1. tetragonal Zn₂GaPN₄ (I4̄, No. 82): DFT-HSE06 computed bandgap 3.92 eV